compound, space group, method, states at the Fermi level per eV per atom of its element (Ba 5d), states at the Fermi level per eV per atom of its element (Zn 3d), states at the Fermi level per eV per atom of its element (Ga 4s), states at the Fermi level per eV per atom of its element (Ga 4p)
Ba2 Ga3 Zn1, Cm, r²SCAN, 0.50, 0.011, 0.025, 0.57